Computed values

ZrOTe in F-43m / GW (G0W0 from LDA) / theoretical minimum direct band gap: 1.137 eV
Pb2ZrSnO6 in P4/mmm / revPBE / theoretical VBM–CBM gap: 2.15 eV